First-principles data

| Formula | System | Functional | Remark | Result |
|---|---|---|---|---|
| Y at an Ru site in a-Ru50Ta50 | sample mean, one value per site | DFT (r2SCAN) | not checked against measurements; a learned potential made the glass; only 2 sites gave a value; sites were chosen for an easy hop of the host's atom | attractive interaction energy with a neighbouring Ru vacancy (negative if repulsive) 1.02 eV |
| W at an Ru site in a-Ru80P20 | sample mean, one value per site | RPBE on r2SCAN geometries | not checked against measurements; a learned potential made the glass; sites were chosen for an easy hop of the host's atom | attractive interaction energy with a neighbouring Ru vacancy (negative if repulsive) 0.03 eV; energy barrier for hopping into an adjacent Ru vacancy 0.73 eV |